Computed values

1. SrIrIn2 (Cmcm): rev-vdW-DF2 calculated energy gap 0.0 eV